Computed values

Calculations on WP (space group F-43m) (at 10 GPa) with DFT (r2SCAN) (remark: doubtful: it includes the strain energy of another functional's geometry) yield a relative enthalpy ΔH (vs. WC-type) of 1326 meV atom⁻¹.
With DFT (r2SCAN), we obtain for cubic NW (space group #216) (pressure: 8 GPa) (remark: doubtful: it includes the strain energy of another functional's geometry) a relative enthalpy ΔH (vs. WC-type) of 437.1 meV atom⁻¹.